The etch step (*Si)2(*SiH)CF + HF(g) → (*Si)2CHF + *SiHF (HF breaking the C-Si dimer bond; C in place of the reacting Si atom) on Si(100)(2×1) with two H atoms per dimer (one on each Si) (computational cell spanning 1.18 nm² in the surface plane) was studied in transition-state theory on HSE06-D3(BJ)//r2SCAN+rVV10 with a ωB97M-V cluster correction (remark: r2SCAN+rVV10 missed its lab check on barriers), where its log10 of the forward rate per vacant site (s⁻¹) from the gas at a reactant partial pressure of 1 Torr and 25 °C equals -23.8, its log10 of the forward rate per vacant site (s⁻¹) from the gas at a reactant partial pressure of 1 Torr and 250 °C equals -12.1, its log10 of the forward rate per vacant site (s⁻¹) from the gas at a reactant partial pressure of 1 Torr and 600 °C equals -5.8, its log₁₀ of the surface reaction rate constant k (s⁻¹) from the adsorbed state at 25 °C equals -18.3 and its log₁₀ of the surface reaction rate constant k (s⁻¹) from the adsorbed state at 250 °C equals -5.0.
The reaction N-AlMe(OiPr)* + N → N-Al(OiPr)(CH2)* + NH (hydrogen abstraction by a radical; following N-H* + AlMe2(OiPr) → N-AlMe(OiPr)* + CH4; the grafted Al is bonded to one N and one NH2 of the surface) on AlN(10-10), with one NH2 on each top Al and one H on each top N (0.93 nm² cell) was studied in transition-state theory on r2SCAN+rVV10 (remark: not checked against measurements; the products lie above the transition state), where its log10 of the gas-surface reaction rate per available site (s⁻¹) at a reactant partial pressure of 1 Torr and 100 °C equals -1.1, its log10 of the gas-surface reaction rate per available site (s⁻¹) at a reactant partial pressure of 1 Torr and 200 °C equals 0.2, its log10 of the gas-surface reaction rate per available site (s⁻¹) at a reactant partial pressure of 1 Torr and 300 °C equals 1.0, its log10 of the gas-surface reaction rate per available site (s⁻¹) at a reactant partial pressure of 1 Torr and 400 °C equals 1.6, its log10 k for the surface reaction of the adsorbed reactant (k in s⁻¹, 100 °C) equals 4.4 and its log10 k for the surface reaction of the adsorbed reactant (k in s⁻¹, 200 °C) equals 6.2.
The reaction SiHCl3(g) → SiHCl2* + Cl* (dissociative adsorption) at the two atoms of one dimer (bare Si and bare Si) on otherwise H-covered Si0.5Ge0.5(001)-2×1 (2.46 nm² cell) was studied in transition-state theory on r2SCAN+rVV10 (remark: this method missed its lab check on barriers; one random arrangement of the alloy), where its log10 of the rate in s⁻¹ per unoccupied site for gas-phase reactant at 1 Torr crossing the barrier at 400 °C equals 1.6, its log10 of the rate in s⁻¹ per unoccupied site for gas-phase reactant at 1 Torr crossing the barrier at 600 °C equals 1.6, its log10 of the rate in s⁻¹ per unoccupied site for gas-phase reactant at 1 Torr crossing the barrier at 800 °C equals 1.6, its log10 of the rate in s⁻¹ per unoccupied site for gas-phase reactant at 1 Torr crossing the barrier at 1000 °C equals 1.7, its log10 k (s⁻¹) for barrier crossing from the adsorbed state, 400 °C equals 9.9 and its log10 k (s⁻¹) for barrier crossing from the adsorbed state, 600 °C equals 10.4.
Within transition-state theory on r2SCAN+rVV10, the etch step (*O)2Si(OH)2 + H2O(g) → (*O)Si(OH)3 + *OH (H2O breaking the Si-O back bond) on amorphous SiO₂ (4.1 OH/nm²) (initial Si site coordination: 4 O at 1.60/1.63/1.64/1.64 Å, A_cell = 1.45 nm²) (remark: this method missed its lab check on barriers; a higher saddle may lie on the way; one patch of a glass that a learned potential made; one site of one small amorphous model; the surface is metastable, as it has a lower form) is found to have a base-10 logarithm of the forward rate per unoccupied site in s⁻¹, from the gas at 1 Torr, 25 °C of -9.3, a base-10 logarithm of the forward rate per unoccupied site in s⁻¹, from the gas at 1 Torr, 250 °C of -4.5, a base-10 logarithm of the forward rate per unoccupied site in s⁻¹, from the gas at 1 Torr, 600 °C of -1.9, a log10 k (k in s⁻¹) at 25 °C, starting from the adsorbed state of -8.7, a log10 k (k in s⁻¹) at 250 °C, starting from the adsorbed state of 0.1 and a log10 k (k in s⁻¹) at 600 °C, starting from the adsorbed state of 4.8.
Within transition-state theory on RPBE//r2SCAN+rVV10, the reaction SiCl3CH3(g) → SiCl2CH3* + Cl* (dissociative adsorption; SiCl2CH3 goes to the C atom and Cl to the Si atom) at an atom of a step's edge and a top atom bonded to it (bare Si and bare C) on otherwise H-covered 4H-SiC(000-1) with bilayer steps (2.62 nm² cell) (remark: r2SCAN+rVV10 missed its lab check on barriers) is found to have a log10 of the rate in s⁻¹ per unoccupied site for gas-phase reactant at 1 Torr crossing the barrier at 1100 °C of -1.9, a log10 of the rate in s⁻¹ per unoccupied site for gas-phase reactant at 1 Torr crossing the barrier at 1350 °C of -1.4 and a log10 of the rate in s⁻¹ per unoccupied site for gas-phase reactant at 1 Torr crossing the barrier at 1600 °C of -1.0.
Within transition-state theory on RPBE//r2SCAN+rVV10, the reaction SiH2Cl2(g) → SiHCl2* + H* (dissociative adsorption; SiHCl2 goes to the Ge rest atom and H to the Ge adatom) at an adatom and the nearest rest atom (bare Ge and bare Ge) on clean Ge(111)-(2×2) with adatoms (cell cross-section 1.66 nm² parallel to the surface) (remark: r2SCAN+rVV10 missed its lab check on barriers) is found to have a log10 of the rate in s⁻¹ per unoccupied site for gas-phase reactant at 1 Torr crossing the barrier at 300 °C of -8.2, a log10 of the rate in s⁻¹ per unoccupied site for gas-phase reactant at 1 Torr crossing the barrier at 400 °C of -6.8 and a log10 of the rate in s⁻¹ per unoccupied site for gas-phase reactant at 1 Torr crossing the barrier at 500 °C of -5.8.
The reaction N-SiH2(NEt2)* + N → N-SiH2(NEtCHMe)* + NH (hydrogen abstraction by a radical; following N-H* + SiH2(NEt2)2 → N-SiH2(NEt2)* + HNEt2; the grafted Si is bonded to one NH of the surface) on β-Si₃N₄(0001) with NH₂ at 6.0 × 10¹⁴ cm⁻² and NH at 6.0 × 10¹⁴ cm⁻² (calculated in a cell of 1.50 square nanometers) was studied in transition-state theory on rev-vdW-DF2//r2SCAN+rVV10 (remark: not checked against measurements), where its log10 of the gas-surface reaction rate per available site (s⁻¹) at a reactant partial pressure of 1 Torr and 100 °C equals 4.1, its log10 of the gas-surface reaction rate per available site (s⁻¹) at a reactant partial pressure of 1 Torr and 200 °C equals 4.3, its log10 of the gas-surface reaction rate per available site (s⁻¹) at a reactant partial pressure of 1 Torr and 300 °C equals 4.5 and its log10 of the gas-surface reaction rate per available site (s⁻¹) at a reactant partial pressure of 1 Torr and 400 °C equals 4.6.